crystal	space group	functional	result
Rb3CO3F	P63/m	DFT-HSE06	ρ 3.591 g/cm^3; mean nearest-neighbour (NN) spacing 2.007 Å; lattice parameter a 7.648 Å; unit cell dimension c 6.123 Å; average distance d_avg from Rb to the 8 nearest atoms 3.021 Å
monoclinic Ge2Hg2P3Sb	C2, #5	DFT-r2SCAN	ρ 6.455 g/cm^3; mean nearest-neighbour (NN) spacing 2.433 Å; lattice parameter a 12.61 Å; unit-cell edge length b 5.865 Å; unit cell dimension c 5.933 Å; cell angle beta (conventional cell) 116.8 degrees
cubic Co4Ge7Sn	P-43m, #215	DFT-r2SCAN	ρ 7.827 g/cm^3; mean nearest-neighbour (NN) spacing 2.431 Å; lattice parameter a 5.678 Å; average distance d_avg from Sn to the 4 nearest atoms 2.543 Å; average distance d_avg from Ge to the 4 nearest atoms 2.448 Å
monoclinic Br2F2K2Ni	C2/m, #12	DFT-HSE06	ρ 3.466 g/cm^3; mean nearest-neighbour (NN) spacing 2.324 Å; lattice parameter a 12.80 Å; unit cell dimension c 7.409 Å; cell angle beta (conventional cell) 120.8 degrees; mean distance between the nickel site and the 2 closest atoms 1.923 Å
monoclinic CGe3HfNbSi2	Cm, #8	DFT-r2SCAN	ρ 6.828 g/cm^3; mean nearest-neighbour (NN) spacing 2.254 Å; lattice parameter a 13.41 Å; unit-cell edge length b 3.477 Å; unit cell dimension c 6.399 Å; cell angle beta (conventional cell) 114.7 degrees
orthorhombic CsO2PS	Immm, #71	DFT-HSE06	ρ 2.813 g/cm^3; mean nearest-neighbour (NN) spacing 1.992 Å; lattice parameter a 7.079 Å; unit cell dimension c 8.927 Å; average S nearest-neighbor distance 2.132 Å; average O nearest-neighbor distance 1.489 Å
Ga5N4Sb	Cm	DFT-r2SCAN	ρ 6.286 g/cm^3; mean nearest-neighbour (NN) spacing 2.032 Å; lattice parameter a 11.36 Å; unit-cell edge length b 3.350 Å; unit cell dimension c 8.434 Å; cell angle beta (conventional cell) 119.9 degrees
orthorhombic BiCs2Li4Sb	Pmm2, #25	DFT-HSE06	ρ 3.968 g/cm^3; mean nearest-neighbour (NN) spacing 3.015 Å; lattice parameter a 4.847 Å; unit-cell edge length b 7.595 Å; unit cell dimension c 7.097 Å; mean distance between the bismuth site and the 6 closest atoms 2.860 Å